perovskite SrTiO3 with 4 Hf for Ti in 8 formula units, one quasi-random cell, stress-free, space group Cc, pseudocubic axes a ≤ b ≤ c / PBEsol on r2SCAN+rVV10 geometries (remark: not checked against measurements) / site-averaged aa component of the Hf Born effective charge tensor: 6.10 e / bb component of the Born effective charge tensor averaged over Hf sites: 6.09 e / average dynamical effective charge of hafnium in the c direction: 6.09 e / site-averaged aa component of the O Born effective charge tensor: -2.90 e / bb component of the Born effective charge tensor averaged over O sites: -2.89 e / average dynamical effective charge of oxygen in the c direction: -2.89 e
a (110) superlattice of perovskite SrTiO3 and CaHfO3, 1 and 1 cation planes in turn, stress-free, space group Ccc2, pseudocubic axes a ≤ b / PBEsol on r2SCAN+rVV10 geometries (remark: not checked against measurements) / site-averaged aa component of the Hf Born effective charge tensor: 6.13 e / bb component of the Born effective charge tensor averaged over Hf sites: 6.13 e / average dynamical effective charge of hafnium in the c direction: 5.59 e / site-averaged aa component of the Ti Born effective charge tensor: 5.78 e / bb component of the Born effective charge tensor averaged over Ti sites: 5.78 e / average dynamical effective charge of titanium in the c direction: 4.95 e
SrHfO<sub>3</sub> in the perovskite structure with 1 La and 1 N substituting for Sr and O, respectively, per 8 f.u., lowest arrangement found, stress-free, space group Pm, pseudocubic axes a ≤ b ≤ c / PBEsol on r2SCAN+rVV10 geometries (remark: not checked against measurements) / site-averaged aa component of the Hf Born effective charge tensor: 5.69 e / bb component of the Born effective charge tensor averaged over Hf sites: 5.59 e / average dynamical effective charge of hafnium in the c direction: 5.83 e / site-averaged aa component of the O Born effective charge tensor: -2.83 e / bb component of the Born effective charge tensor averaged over O sites: -2.78 e / average dynamical effective charge of oxygen in the c direction: -2.72 e
perovskite CaTiO3 with 1 Hf for Ti in 8 formula units, stress-free, space group P1, pseudocubic axes a ≤ b ≤ c / PBEsol on r2SCAN+rVV10 geometries (remark: not checked against measurements) / site-averaged aa component of the Hf Born effective charge tensor: 6.28 e / bb component of the Born effective charge tensor averaged over Hf sites: 6.28 e / average dynamical effective charge of hafnium in the c direction: 6.40 e / site-averaged aa component of the O Born effective charge tensor: -3.02 e / bb component of the Born effective charge tensor averaged over O sites: -3.02 e / average dynamical effective charge of oxygen in the c direction: -3.00 e
perovskite SrHfO<sub>3</sub> with 2 La substituting for Sr and 1 Sr vacancy per 8 formula units, lowest arrangement found, stress-free, space group Pm, pseudocubic axes a ≤ b ≤ c / PBEsol on r2SCAN+rVV10 geometries (remark: not checked against measurements) / site-averaged aa component of the Hf Born effective charge tensor: 5.63 e / bb component of the Born effective charge tensor averaged over Hf sites: 5.65 e / average dynamical effective charge of hafnium in the c direction: 5.62 e / site-averaged aa component of the O Born effective charge tensor: -2.74 e / bb component of the Born effective charge tensor averaged over O sites: -2.73 e / average dynamical effective charge of oxygen in the c direction: -2.74 e